Calculated properties

ScZr₅ (Cm); r2SCAN; 46 component of the elastic stiffness tensor in Voigt notation 4.5 GPa